Calculated properties

When the reaction F* + Hf(NMe2)4 → NMe2* + HfF(NMe2)3 (Hf(NMe2)4 = tetrakis(dimethylamido)hafnium) on F-terminated amorphous HfO₂ (6.7 F nm⁻²) (1.19 nm² supercell) is calculated with HSE06-D3(BJ)//r²SCAN+rVV10 (remark: not checked against measurements; one patch of a glass that a learned potential made; the slab has a lower form), the reaction energy from the separated reactants to the adsorbed products is -2.42 eV, the reaction energy between isolated reactants and isolated products is -0.24 eV and the energy required to desorb the gaseous product is 2.18 eV.

When the reaction Ru(cymene)(chd) → Ru(chd)* + cymene* (Ru(cymene)(chd) = (1,3-cyclohexadiene)(p-cymene)ruthenium) on bare Mo(110) (1.12 nm² cell) is calculated with optB88-vdW//r²SCAN+rVV10 (remark: not checked against measurements), the energy of the adsorbed products relative to the separated reactants, with surface annealing is -3.35 eV.

When the reaction [C7H8N]* + Ru(EtCp)2 → EtCp* + [C7H8N]Ru(EtCp) (Ru(EtCp)2 = bis(ethylcyclopentadienyl)ruthenium) at a full inhibitor layer of p-toluidine (bound by toluidine → C7H8N* + ½ H2; 4.0 per nm²) on clean Cu(111) (1.48 nm² supercell) is calculated with rev-vdW-DF2//r²SCAN+rVV10 (remark: not checked against measurements; a surface atom is drawn up, over an unknown barrier), the reaction energy between isolated reactants and isolated products is 3.95 eV.

When the reaction [C6H6N]* + MoCl5 → Cl* + [C6H6N]MoCl4* at a full inhibitor layer of aniline (bound by aniline → C6H6N* + ½ H2; 4.0 per nm²) on O-precovered Ru(0001) (θ = 0.25 ML, hcp hollows, 2×2 structure) (1.76 nm² supercell) is calculated with optB88-vdW//r²SCAN+rVV10 (remark: not checked against measurements), the reaction energy from the separated reactants to the adsorbed products is -1.29 eV.

We ran ωB97M-V//r²SCAN+rVV10 on the reaction [C8H18O3P]* + Ru(tmm)(CO)3 → [C8H18O3P]Ru(tmm)(CO)2* + CO (Ru(tmm)(CO)3 = tricarbonyl(trimethylenemethane)ruthenium) at a full inhibitor layer of octylphosphonic acid (bound by OctPO3H2 + OH* → PC8H18O3* + H2O; 4.1 per nm²), less one molecule per cell, on OH-terminated amorphous SiO₂ (4.1 OH nm⁻²) (1.45 nm² supercell) (remark: not checked against measurements; one patch of a glass that a learned potential made; the reference layer relaxed to a lower form; the slab has a lower form) and found that its reaction energy from the separated reactants to the adsorbed products is 1.25 eV.

We ran optB88-vdW//r²SCAN+rVV10 on the reaction N-H* + Hf(NEtMe)4 → N-Hf(NEtMe)3* + HNEtMe (Hf(NEtMe)4 = tetrakis(ethylmethylamido)hafnium) on TiN(111), with a full layer of NH in the places of the next N (1.47 nm² cell) (remark: not checked against measurements) and found that its reaction energy between isolated reactants and isolated products is -1.51 eV.

When the reaction Ge-H* + MoO2Cl2 → Ge-Cl* + MoHO2Cl on Si₀.₅Ge₀.₅(100)-(2×1) slab with one H adsorbed on each atom of the surface dimers (1.22 nm² supercell) is calculated with r²SCAN+rVV10 (remark: not checked against measurements; one random arrangement of the alloy), the reaction energy from the separated reactants to the adsorbed products is 0.23 eV, the reaction energy between isolated reactants and isolated products is 0.70 eV and the energy required to desorb the gaseous product is 0.47 eV.

When the reaction Hf(MeCp)2Me2 → Hf(MeCp)Me2* + MeCp* (Hf(MeCp)2Me2 = dimethylbis(methylcyclopentadienyl)hafnium) on clean Co(0001) (1.47 nm² supercell) is calculated with rev-vdW-DF2//r²SCAN+rVV10 (remark: not checked against measurements), the reaction energy from the separated reactants to the adsorbed products is -2.16 eV.